Computed values

Formula, Symmetry, Functional, Volume per atom [Å³/atom]
HfNiAl2, #63, DFT (r2SCAN), 15.3
Ca3Ni, #62, DFT (r2SCAN), 32.3
Zr4Ni2N, #227, DFT (r2SCAN), 16.1
Na3CuAs3, #12, DFT (r2SCAN), 20.7
RbKZrBr6, #163, r2SCAN+rVV10, 38.1
KNaNbCl6, #163, r2SCAN+rVV10, 28.4
ScNiAuIn, #216, DFT (r2SCAN), 17.2
CuAg4Zn5, #123, DFT (r2SCAN), 14.9
HfPd5In2, #139, DFT (r2SCAN), 16.6
NiAu5Zn4, #123, DFT (r2SCAN), 15.2
ScZrAl4, F-43m, DFT (r2SCAN), 17.7
CsBiSe2, #166, r2SCAN+rVV10, 33.5